LDA predicts that a neutral H interstitial in trigonal CsKSeF$_6$ [P312] (vs. pure elements, 27 atoms/cell) (remark: doubtful: it includes the strain energy of another functional's geometry) has an energy of formation of 2.27 eV.

HSE predicts that the (001) surface of NaNdO2 [I41/amd] (5.3 Å film) (remark: doubtful) has a CBM depth below vacuum of 1.12 eV.